Task: estimate the GGA-PBEsol result for ordered LiCl$_{0.75}$Br$_{0.25}$ (R$\bar{3}$m) (at 8 GPa).
Answer: computed min. direct gap 5.349 eV

Q: What does GW (G0W0 from PBE) give for GeS (R3m) (remark: doubtful: the gap is so narrow that the bands may be crossed or inverted)?
A: The computed band gap is 0.11 eV.
Measurements on GeS (orthorhombic) find a band gap of 1.6 eV (indirect).

Q: What does GGA-PBEsol give for EuCaTi2O6 (P4/mmm) (on the lattice of EuSrTi2O6) (remark: doubtful)?
A: The average DOS within approximately ±0.2 eV of the Fermi level is 0.608 states/eV per atom and the near-E$_{F}$ spin polarization is 71.03 %.

Q: What does WC give for ordered Ge$_{1.5}$Si$_{1.5}$N$_{4}$ (R$\bar{3}$m)?
A: The orientationally averaged effective hole mass (harmonic average) is 0.629 m_e.

Q: What does PBE+SOC give for KBiTi2O6 (Fm-3m) (remark: doubtful)?
A: The orientationally averaged effective hole mass (harmonic average) is 1.512 m_e.

Task: estimate the r²SCAN result for NiAs-type MoN (P63/mmc) (+1% uniaxial strain along [0001]).
Answer: average DOS within approximately ±0.2 eV of the Fermi level 0.822 states/eV per atom and average Fermi velocity 3.520 10⁵ m/s

Q: What does MACE-MPA-0 (machine-learned potential) give for Y$_{3}$AlN$_{4}$ (C2/m)?
A: The volume is 13.3 Å^3/atom.

Task: estimate the r²SCAN result for GaAl2As3 (P3m1) (+1.5% biaxial strain in the (0001) plane).
Answer: volume 23.4 Å^3/atom

Task: estimate the GGA-PBE result for ordered Ta$_{0.5}$Nb$_{0.5}$C (Pmm2) (on the lattice of TaNbN2).
Answer: average DOS within approximately ±0.2 eV of the Fermi level 0.711 states/eV per atom and average Fermi velocity 3.975 10⁵ m/s

Task: estimate the GGA-PBEsol result for AuAgAl$_{4}$ (Cccm).
Answer: theoretical density 6.647 g cm⁻³, avg. NN distance r$_{NN}$ 2.656 Å, unit cell dimension a 5.361 Å, cell parameter along the b axis 8.687 Å, length of lattice vector c 8.855 Å and average nearest-neighbor distance at the 10-coordinate Ag site 2.716 Å

Q: What does HSE06@PBE give for ordered SrHf$_{0.5}$Zr$_{0.5}$O$_{3}$ (Pmm2)?
A: The computed band gap is 5.41 eV.

Task: estimate the PBE+D4 result for BaAg$_{2}$Ga (R$\bar{3}$m) (+0.5% biaxial strain in the (0001) plane).
Answer: average DOS within approximately ±0.2 eV of the Fermi level 0.569 states/eV per atom